DFT results

- TaW3B4 (Pm), (210) surface: DFT-r2SCAN surface energy 2.48 J/m2
- Ca4V2O9(110) surface (P2_1/m, No. 11): r2SCAN+U (remark: perhaps lowered by a distortion) surface energy 0.56 J/m2
- TiV2C3(10-1) surface (C2/m, No. 12): DFT-r2SCAN surface energy 1.48 J/m2
- Ag2InGaTe2Se2(001) surface (C2, No. 5): r2SCAN+rVV10 surface energy 0.65 J/m2
- Ti6TaSnO(212) surface (Pmn2_1, No. 31): DFT-r2SCAN surface energy 1.88 J/m2
- LaNd3Ag4Cl16(103) surface (P-4, No. 81): r2SCAN+rVV10 surface energy 0.39 J/m2
- Bi3O2Se3 (I4/mmm), (001) surface: r2SCAN+rVV10 surface energy 0.27 J/m2
- MgRhAl(001) surface (I4mm, No. 107): DFT-PBEsol surface energy 0.94 J/m2
- NaGe10MoTe8Se4(10-12) surface (P3m1, No. 156): DFT-r2SCAN surface energy 0.23 J/m2
- W2Co3Ge(10-13) surface (P6_3/mmc, No. 194), spin polarization neglected: DFT-PBEsol surface energy 2.87 J/m2
- Rb4AsBr3 (P21), (40-1) surface: r2SCAN+rVV10 surface energy 0.22 J/m2
- Al39HfN40 (Cm), (010) surface: DFT-r2SCAN (remark: may be polar) surface energy 2.30 J/m2
- K2Na13(110) surface (P4_2/mnm, No. 136): DFT-r2SCAN surface energy 0.20 J/m2
- La5Al3Ti3O18(10-1) surface (C2/m, No. 12): DFT-r2SCAN surface energy 1.32 J/m2
- thallium iridate pyrochlore(211) surface: DFT-r2SCAN surface energy 1.34 J/m2
- AgCu3I4 (Pmn21), (010) surface: DFT-r2SCAN surface energy 0.12 J/m2
- Sc4Hf3ZrFe16(201) surface (Cmm2, No. 35): DFT-r2SCAN surface energy 2.51 J/m2
- Na2ZrSnS4(121) surface (P2/c, No. 13): r2SCAN+rVV10 surface energy 0.44 J/m2
- Li11AuMo6O24(101) surface (P1, No. 1): DFT-r2SCAN (remark: perhaps lowered by a distortion) surface energy 0.40 J/m2
- ZnInAsTe(11-1) surface (Cc, No. 9): r2SCAN+rVV10 surface energy 0.66 J/m2
- AlSb (F-43m), (210) surface: DFT-r2SCAN surface energy 0.87 J/m2
- Nb9Se16(0001) surface (P-3m1, No. 164): vdW-DF-cx surface energy 0.24 J/m2
- Zr2NbSi2(221) surface (P4/mbm, No. 127): DFT-r2SCAN surface energy 2.29 J/m2
- Cu2SiTe2Se(021) surface (Cmc2_1, No. 36): r2SCAN+rVV10 (remark: may be polar) surface energy 0.46 J/m2
- Hf16AgC12S8 (R-3m), (0001) surface: DFT-r2SCAN surface energy 0.24 J/m2
- Nb12Si11B (Amm2), (120) surface: DFT-r2SCAN surface energy 1.76 J/m2
- Al7Ge13Si4Te8(0001) surface (P3m1, No. 156): optB86b-vdW surface energy 0.12 J/m2
- YRh3O6(001) surface (P2_12_12_1, No. 19): DFT-r2SCAN surface energy 1.73 J/m2
- BaCd2O3(011) surface (Immm, No. 71): DFT-r2SCAN surface energy 0.80 J/m2
- magnesium metasilicate (MgSiO3) (C2/m, No. 12), (100) slab: DFT-PBEsol surface energy 0.24 J/m2
- CaCu3O4(111) surface (Pm-3n, No. 223): r2SCAN+U surface energy 1.31 J/m2
- ordered CaTe0.5Se0.5(100) surface (Fd-3m, No. 227): r2SCAN+rVV10 surface energy 0.49 J/m2